Calculations on the (11-20) surface plane of BrCl4K5 (space group R-3m) (6.8 Å thick) with DFT (PBE) yield a surface energy of 0.25 J/m².

With DFT (PBEsol), we obtain for the (11-20) surface of In2Ga2AlP5 (space group R3m) (6.0 Å film) a mean distance to the nearest neighbour of 2.375 Å, a distance between the film's outermost nuclei of 4.642 Å and a shortest distance between two atoms of 2.319 Å.

Calculations on the B_{C} defect in CMoTi (space group P3m1) (1-in-9 replacement) with PET-MAD-S 1.6 (machine-learned potential) yield a substitution energy of 0.75 eV.

With DFT (PBE), we obtain for the (11-20) surface plane of Pb3S2Se (space group P-3m1) (4.2 Å thick) a surface energy of 0.20 J/m².

Calculations on the V_{Se}× defect (site 4 of 4) in Se8TaW3 (space group Pmm2) (supercell of 24 atoms) with GFN1-xTB (tight binding) yield a density of states within about 0.4 eV of the Fermi level of 0.326 states/eV per atom.

With DFT (PBE), we obtain for the (110) surface of TiRuNiAl (space group P4mm) (4.3 Å film) a density of states within about 0.2 eV of the Fermi level of 0.741 states/eV per atom.

With HSE06@PBE, we obtain for an atomically thin sheet of BiS3Sb (space group R3m) (number of layers: 2) a computed band gap of 1.07 eV.

Calculations on AlB2-type B2Mn with AM05 yield a density of states within about 0.4 eV of the Fermi level of 0.273 states/eV per atom and a largest spin moment on one atom of 2.186 μB. As measured, B2Mn (P6/mmm) has an ordered moment of 2.6 μB (for Mn, 77 K).

With DFT (PBE), we obtain for the (11-20) surface of CsKBr2 (space group R-3m) (5.0 Å film) an electron affinity of 1.58 eV.

With DFT (PBE), we obtain for the Hg_{i}× defect in HgSeTeZn (space group R3m) (supercell size: 28 atoms, reference: pure elements) a formation energy of 1.18 eV.

Calculations on a (110) film of TiO2 (about 12 Å thick, with Se for the outermost O) with DFT (PBEsol) yield a mean distance to the nearest neighbour of 1.957 Å, a height between the outermost atoms of 12.49 Å and a distance from a replaced site to the nearest atom of the rest of the film of 2.445 Å.

Calculations on LiAlH4 (space group P-43m) with DFT (LDA) (remark: doubtful: it includes the strain energy of another functional's geometry) yield a formation energy of -0.17 eV per atom. In experiments on LiAlH4 (P21/c), the formation enthalpy is -116 kJ/mol.

Calculations on the (10-10) surface of CoAl (space group R-3m) (4.7 Å film) with DFT (PBEsol) yield a work function of 4.20 eV.

With PBEsol+D3(BJ), we obtain for CdTe2Zn (space group R3m) (remark: doubtful: it includes the strain energy of another functional's geometry) a formation energy of -0.24 eV per atom.

Calculations on Al3N4Y (space group C2/m) with DFT (PBE) yield a volume of 10.5 Å³ per atom.

With DFT (LDA), we obtain for the V_{Ti}× defect in tetragonal perovskite BaO3Ti (supercell of 40 atoms) a net spin moment of the cell of 3.908 μB and a largest spin moment on one atom of 0.538 μB.

With PBE+D3(BJ), we obtain for Br substituting for Se (site 4 of 7) in Hf4Se7Te (space group Pm) (1 in 14) a computed gap between filled and empty levels of 0.000 eV.

With DFT (PBEsol), we obtain for the V_{Sn}× defect in Mg2O6SnTi (space group R3) (supercell of 40 atoms) a computed widest gap near the Fermi level of 2.569 eV and a computed gap between filled and empty levels of 0.000 eV.

Calculations on an atomically thin sheet of GeO4Sn3 (space group I4mm) (number of layers: 2) with DFT (LDA) yield a computed smallest direct gap of 1.387 eV.

Calculations on the (001) surface plane of galena (PbS) (space group Fm-3m) (14.7 Å thick) with DFT (PBE) yield a surface energy of 0.20 J/m².

Calculations on the (11-20) surface plane of As2BeSn (space group R3m) (6.0 Å thick) with DFT (PBE) yield a mean distance to the nearest neighbour of 2.363 Å, a distance between the film's outermost nuclei of 4.615 Å and a shortest distance between two atoms of 2.225 Å.

Calculations on the (100) surface plane of HfTi (space group C2) (6.6 Å thick) with DFT (PBEsol) yield a work function of 3.75 eV.

With hybrid DFT (HSE06), we obtain for BaSrHfTiO6 (space group F-43m) a computed widest gap near the Fermi level of 4.037 eV and a computed gap between filled and empty levels of 4.037 eV.

With DFT (r2SCAN), we obtain for the (11-20) surface of ZrMoN2 (space group P-6m2) (7.4 Å film) a density of states within about 0.2 eV of the Fermi level of 0.697 states/eV per atom.

Calculations on the (111) surface plane of antifluorite Mg2Sn (15.6 Å thick) with DFT (PBE) yield a computed band gap of 0.20 eV. Experimentally, bulk Mg2Sn (antifluorite, Fm-3m) has a band gap of 0.21 eV (298 K).

With DFT (PBEsol), we obtain for the (001) surface plane of N5Nb4 (space group I4/m) (4.3 Å thick) a density of states within about 0.2 eV of the Fermi level of 0.241 states/eV per atom.

Calculations on a neutral Si vacancy in Ge3Si3N8 (space group R-3m) (28-atom cell, from the pure elements) with PBE+D3(BJ) (remark: doubtful: it includes the strain energy of another functional's geometry) yield a formation energy of 9.85 eV.

With r2SCAN+D4, we obtain for an atomically thin sheet of In3S2Sb3SeTe6 (remark: doubtful) an electron affinity of 5.04 eV.

With GW (G0W0@PBEsol), we obtain for BGa3P4 (space group P-43m) a computed band gap of 1.59 eV.

Calculations on the Cd_{Ga} defect (site 4 of 4) in a sheet of Ga4SSe3 (1-in-16 replacement) with MACE-MPA-0 (machine-learned potential) yield a substitution energy of 0.72 eV.

Calculations on AgO (space group P42/mmc) with DFT (PBE) yield a lattice constant a of 3.297 Å and a lattice constant c of 5.548 Å.

With DFT (PBEsol), we obtain for the Mo_{Sb} defect in BO4Sb (space group I41/amd) (doped with 25% molybdenum) a net spin moment of the cell of 0.969 μB and a largest spin moment on one atom of 0.525 μB.